DFT results

ScVAsPO8 (space group Cm); PBEsol (remark: doubtful: the gap is so narrow that the bands may be crossed or inverted); calculated band gap E_g 0.09 eV
LaRhIn2(001) slab (space group Cmcm, No. 63), 4.0 Å slab; optB88-vdW (remark: doubtful); electronic DOS in a window of about ±0.2 eV centered on the Fermi energy 1.501 states/eV per atom
Ag2TeS(100) slab (space group Cmc2_1, No. 36), 6.7 Å slab; PBEsol; calculated band gap E_g 0.56 eV
CsNbCl6 (space group R-3m), Sn substituting for Nb, 1 in 4; mBEEF; total spin magnetic moment of the cell 0.999 Bohr magnetons; largest local magnetic moment (spin contribution) 0.100 Bohr magnetons